Computed values

3C-SiC (space group F-43m) doped with 3.0×10²¹ cm⁻³ Mg occupying 6.25% of the Si sites, neutral dopants in a periodic supercell, undoped r2SCAN lattice parameters, without SOC | TASK on r2SCAN geometries (remark: not checked against measurements; its carriers are neither clearly free nor bound) | shift of the conduction band minimum on doping, referenced to the host atomic cores: 0.216 eV | unfolded spectral weight of the conduction band minimum: 96 % | Mg character at the bottom of the conduction band: 1.5 % | minority-spin CBM minus majority-spin CBM: 0.009 eV
BN in the cubic F-43m structure with 6.25% of the N atoms replaced by Ge (5.3×10²¹ cm⁻³), non-SOC calculation, ordered array of charge-neutral dopants, undoped r2SCAN cell parameters, dopant point group -43m | LAK on r2SCAN geometries (remark: not checked against measurements; another form is close in energy, and other methods may prefer it; its carriers are neither clearly free nor bound) | shift of the conduction band minimum on doping, referenced to the host atomic cores: 0.057 eV | unfolded spectral weight of the conduction band minimum: 93 % | Ge character at the bottom of the conduction band: 7.7 % | minority-spin CBM minus majority-spin CBM: 0.067 eV
As-doped AlN (P63mc, 2.78% of N sites substituted, 1.3×10²¹ cm⁻³), neutral dopants in a periodic supercell, undoped r2SCAN lattice parameters, without SOC | LAK on r2SCAN geometries (remark: not checked against measurements) | shift of the conduction band minimum on doping, referenced to the host atomic cores: -0.038 eV | unfolded spectral weight of the conduction band minimum: 89 % | As character at the bottom of the conduction band: 0.7 %
γ-InSe (R3m) with 6.25 % of the Se atoms substituted by N, i.e. 1.1×10²¹ N per cm³, layered bulk crystal, neutral dopants repeated periodically, site touching 3 In in the upper half of its layer along z, lattice constants of the undoped crystal (r2SCAN+rVV10), site symmetry 3m, SOC excluded | TASK on r2SCAN+rVV10 geometries (remark: not checked against measurements; another form is close in energy, and other methods may prefer it; its carriers are neither clearly free nor bound) | shift of the conduction band minimum on doping, referenced to the host atomic cores: -0.199 eV | unfolded spectral weight of the conduction band minimum: 83 % | N character at the bottom of the conduction band: 4.8 % | minority-spin CBM minus majority-spin CBM: 0.040 eV
oxygen-doped 4H-SiC (P6_3mc) containing 3.0×10²¹ cm⁻³ of substitutional O_Si (6.25% of that sublattice), neutral impurity under periodic boundary conditions, cubic-like (k) site surrounded by 4 C, site-symmetry group m (C_s), cell held at the undoped r2SCAN lattice, without spin-orbit coupling | DFT-r2SCAN (remark: not checked against measurements; the structure may be peculiar to so small a cell; another form is close in energy, and other methods may prefer it) | shift of the conduction band minimum on doping, referenced to the host atomic cores: 0.284 eV | unfolded spectral weight of the conduction band minimum: 81 % | O character at the bottom of the conduction band: 2.0 %